Computed values

bulk ZnO (P63mc) in which molybdenum occupies 2.78% of the zinc positions (impurity density 1.2×10²¹ cm⁻³) (periodic impurity array (q = 0), undoped r2SCAN latt. params., site sym. 3m, w/o SOC) was studied in HSE06 on r2SCAN geometries (remark: not checked against measurements), where its mean energy of the majority-spin Mo d level in the conduction band (above the valence band edge) equals 4.59 eV, its bottom of the majority-spin Mo d level in the conduction band (above the valence band edge) equals 4.45 eV, its top of the majority-spin Mo d level in the conduction band (above the valence band edge) equals 4.80 eV, its filling of the majority-spin Mo d level in the conduction band equals 0.0 % and its share on Mo of the majority-spin Mo d level in the conduction band equals 61 %.